Calculated properties

## Gd₃YMo₆O₂₄ (space group P1, #1)
r²SCAN results
bulk modulus: 77 GPa

## Li₂₄CoNb₇O₃₂ (space group Cm, #8)
r²SCAN results
bulk modulus: 101 GPa

## Na₆Si₂Se₇ (space group C2/c, #15)
r²SCAN results
bulk modulus: 23 GPa

## TlLuS₂ (space group R3̄m, #166)
r²SCAN results
bulk modulus: 52 GPa

## Bi6Ti3WO18 (space group P1)
r²SCAN results
bulk modulus: 72 GPa

## Zr₂CdAl (space group P4/mmm, #123)
r²SCAN results
bulk modulus: 98 GPa

## LiPd₆Pt (space group Fm3̄m, #225)
r²SCAN results
bulk modulus: 170 GPa

## Sr₃Nb₂O₇ (space group I4/mmm, #139)
r²SCAN results
bulk modulus: 158 GPa

## Bi4SeS5 (space group R-3m)
r2SCAN+rVV10 results
bulk modulus: 35 GPa

## indium antimonide
LDA results
bulk modulus: 46 GPa
experimental value: bulk modulus 47 GPa (zincblende)

## zinc thiogallate (space group P4̄2m, #111)
r²SCAN results
bulk modulus: 58 GPa

## TiGe (space group Pnma, #62)
PBEsol results
bulk modulus: 139 GPa

## Zr4Pd2N (space group Fd-3m)
r²SCAN results
bulk modulus: 164 GPa

## PrAlGe₂ (space group P3̄m1, #164)
r²SCAN results
bulk modulus: 74 GPa

## CaGeN2 (space group I-42d)
r2SCAN+rVV10 results
bulk modulus: 129 GPa

## Y2TlPb3 (space group Cmmm)
r²SCAN results
bulk modulus: 56 GPa

## NaGeNbO₅ (space group P2₁/c, #14)
r2SCAN+rVV10 results
bulk modulus: 84 GPa

## Mn₂FeGe₅ (space group P4̄n2, #118)
r²SCAN results
bulk modulus: 85 GPa

## Ta3O6N (space group Cm)
r²SCAN results
bulk modulus: 214 GPa

## Sc6Rh2Sn (space group Immm)
r²SCAN results
bulk modulus: 84 GPa

## Y₂Ru (space group I4/mcm, #140)
r²SCAN results
bulk modulus: 78 GPa

## YAuBi (space group F-43m)
r²SCAN results
bulk modulus: 73 GPa

## M-type GdTaO4 (space group C2/c)
r²SCAN results
bulk modulus: 158 GPa

## Mg₂BN₂Br (space group C2/c, #15)
r²SCAN results
bulk modulus: 75 GPa